1. am-InGaZnO<sub>4</sub>, O atom (bonded to 1 In, 1 Ga and 1 Zn; 2.46 Å from the defect) at an O vacancy holding one H (charge -1; as H on metal; the missing O was bonded to 2 In, 1 Ga and 1 Zn; nearest metals Zn at 1.6 Å, Ga at 2.2 Å, In at 2.4 Å, Ga at 3.1 Å and In at 3.3 Å): r2SCAN (remark: not checked against measurements; a learned potential made the glass; metals trap two of the electrons, and in HSE06 such forms are almost never as stable as charge +1; without the cell's charged background, about 0.2 eV higher per unit of positive charge; with the core hole its sign may differ) O 1s binding energy shift without final-state effects, relative to the O average in the defect-free film -0.46 eV, initial-state O 1s core-level binding energy shift relative to the same atom in the defect-free structure 0.15 eV
2. amorphous oxide with a metal composition of In:Ga:Zn = 2:1:1, O atom (bonded to 2 In and 1 Ga; to 2 In, 1 Ga and 1 Zn without the defect; 3.15 Å from the defect) at interstitial H (charge -1; as a hydroxyl; nearest metals In at 2.6 Å, In at 2.7 Å, Zn at 2.8 Å, Ga at 2.8 Å and Zn at 3.2 Å): r2SCAN (remark: not checked against measurements; a learned potential made the glass; it may ionize in a larger cell; metals trap two of the electrons, and in HSE06 such forms are almost never as stable as charge +1; without the cell's charged background, about 0.2 eV higher per unit of positive charge; with the core hole its sign may differ) O 1s binding energy shift without final-state effects, relative to the O average in the defect-free film -0.29 eV, initial-state O 1s core-level binding energy shift relative to the same atom in the defect-free structure -0.33 eV
3. am-In<sub>2</sub>O<sub>3</sub>, O atom (bonded to 4 In; to 3 In without the defect; 2.68 Å from the defect) at interstitial H (charge -1; as a hydroxyl; nearest metals In at 2.4 Å, In at 2.5 Å, In at 2.6 Å, In at 2.8 Å and In at 3.1 Å): r2SCAN (remark: not checked against measurements; a learned potential made the glass; the structure isn't a minimum in HSE06; metals trap two of the electrons, and in HSE06 such forms are almost never as stable as charge +1; includes a lasting rearrangement of the glass; without the cell's charged background, about 0.2 eV higher per unit of positive charge; with the core hole its sign may differ) O 1s binding energy shift without final-state effects, relative to the O average in the defect-free film -0.11 eV, initial-state O 1s core-level binding energy shift relative to the same atom in the defect-free structure 0.04 eV
4. amorphous GaZnO_x (Ga/Zn = 1/1), O atom (bonded to 2 Ga and 1 Zn; 2.61 Å from the defect) at interstitial H (charge -1; as H on metal; nearest metals Zn at 1.6 Å, Ga at 2.6 Å, Zn at 2.6 Å, Zn at 3.0 Å and Ga at 3.1 Å): r2SCAN (remark: not checked against measurements; a learned potential made the glass; usually not the lowest form at this charge; without the cell's charged background, about 0.2 eV higher per unit of positive charge; with the core hole its sign may differ) O 1s binding energy shift without final-state effects, relative to the O average in the defect-free film -0.26 eV, initial-state O 1s core-level binding energy shift relative to the same atom in the defect-free structure -0.09 eV
5. amorphous oxide with a metal composition of In:Ga:Zn = 3:1:1, O atom (bonded to 4 In; 2.76 Å from the defect) at interstitial H (charge -1; as a hydroxyl; nearest metals In at 2.5 Å, In at 2.6 Å, In at 2.7 Å, Zn at 2.8 Å and In at 2.8 Å): r2SCAN (remark: not checked against measurements; a learned potential made the glass; metals trap two of the electrons, and in HSE06 such forms are almost never as stable as charge +1; includes a lasting rearrangement of the glass; without the cell's charged background, about 0.2 eV higher per unit of positive charge; with the core hole its sign may differ) O 1s binding energy shift without final-state effects, relative to the O average in the defect-free film 0.08 eV, initial-state O 1s core-level binding energy shift relative to the same atom in the defect-free structure 0.13 eV
6. amorphous InZnO_x (In/Zn = 1/3), O atom (bonded to 2 In and 2 Zn; 2.93 Å from the defect) at an O vacancy holding two H (charge 0; as two H on metals; the missing O was bonded to 1 In and 3 Zn; nearest metals Zn at 2.1 Å, Zn at 2.1 Å, Zn at 2.3 Å, In at 2.3 Å and Zn at 3.2 Å): r2SCAN (remark: not checked against measurements; a learned potential made the glass; with the core hole its sign may differ) O 1s binding energy shift without final-state effects, relative to the O average in the defect-free film -0.10 eV, initial-state O 1s core-level binding energy shift relative to the same atom in the defect-free structure -0.08 eV
7. amorphous oxide with a metal composition of In:Ga:Zn = 3:1:2, O atom (bonded to 1 In, 1 Ga and 1 Zn; 3.87 Å from the defect) at an O vacancy holding one H (charge +1; as H on metal; the missing O was bonded to 3 In and 1 Zn; nearest metals Zn at 1.7 Å, In at 2.2 Å, In at 2.5 Å, In at 2.6 Å and In at 3.4 Å): r2SCAN (remark: not checked against measurements; a learned potential made the glass; includes a lasting rearrangement of the glass; without the cell's charged background, about 0.2 eV higher per unit of positive charge; with the core hole its sign may differ) O 1s binding energy shift without final-state effects, relative to the O average in the defect-free film -0.09 eV, initial-state O 1s core-level binding energy shift relative to the same atom in the defect-free structure 0.14 eV
8. amorphous oxide with a metal composition of In:Ga:Zn = 1:3:2, O atom (bonded to 2 Ga and 1 Zn; 2.86 Å from the defect) at an O vacancy holding two H (charge +2; as one H on metal and a hydroxyl; the missing O was bonded to 2 Ga and 1 Zn; nearest metals Ga at 1.9 Å, Ga at 2.0 Å, Zn at 2.9 Å, Ga at 3.3 Å and Ga at 3.3 Å): r2SCAN (remark: not checked against measurements; a learned potential made the glass; without the cell's charged background, about 0.2 eV higher per unit of positive charge; with the core hole its sign may differ) O 1s binding energy shift without final-state effects, relative to the O average in the defect-free film 0.84 eV, initial-state O 1s core-level binding energy shift relative to the same atom in the defect-free structure 0.39 eV